First-principles data

anatase TiO2:Sr (1 Sr replacing Ti, 1 O vacancy, 12-formula-unit cell), stress-free P1 structure, lowest-energy arrangement identified | HSE06 on r2SCAN+rVV10 geometries (remark: not checked against measurements; the anatase cell is partly reconstructed) | theoretical energy gap 4.26 eV
ferroelectric orthorhombic (Pca2_1) HfO2 with 1.56% uncompensated oxygen vacancies (per O site), sharing the in-plane lattice of the polar phase's (111) film at +2% biaxial strain, in the orientation where its own energy is lowest, Hf32O63 computational cell | HSE06 on r2SCAN+rVV10 geometries (remark: not checked against measurements) | theoretical energy gap (counting any defect levels) 2.64 eV
Ge-doped wurtzite Zn0.67Mg0.33O with Ge on 2.08% of cation sites and charge-compensating vacancies on 2.08% of cation sites, fully relaxed, single Zn30Mg16GeO48 SQS | PBEsol (remark: the same calculation in HSE06 missed its lab check) | theoretical energy gap (counting any defect levels) 1.12 eV
polar orthorhombic (Pca21) ZrO2 with Nb on 12.5% of the cation sites and N on 6.25% of the anion sites, stress-free boundary conditions, one quasirandom Zr28Nb4O60N4 simulation cell, whole-cell polarization switching that swaps polar and spacer layers | HSE06 on r2SCAN+rVV10 geometries | theoretical energy gap (at the transition state) 3.90 eV
Si-doped rutile TiO2 (1 Si replacing Ti in 8 formula units), P1 phase, epitaxially strained in the (101) plane to match SnO2 | HSE06 on r2SCAN+rVV10 geometries (remark: not checked against measurements) | theoretical energy gap 3.72 eV
anatase-type TiO2 with Ti-site co-doping by 4 Sc and 4 Ta per 8 formula units, most stable configuration found, cell and ions fully relaxed, P2/c symmetry | HSE06 on r2SCAN+rVV10 geometries (remark: not checked against measurements) | theoretical energy gap 5.35 eV
Y,Ti-codoped polar orthorhombic (Pca2_1) Hf0.5Zr0.5O2 with Y on 12.5% and Ti on 6.25% of the cation sites and compensating vacancies on 3.12% of the O sites, fully relaxed, single Hf13Zr13Y4Ti2O62 SQS | HSE06 on r2SCAN+rVV10 geometries (remark: not checked against measurements) | theoretical energy gap (counting any defect levels) 4.57 eV
Co-doped polar orthorhombic ZrO2 (Pca2₁) with Co on 3.12% of cation sites and charge-compensating vacancies on 1.56% of O sites, fully relaxed, single Zr31CoO63 SQS | HSE06 on r2SCAN+rVV10 geometries (remark: not checked against measurements) | theoretical energy gap (counting any defect levels) 4.26 eV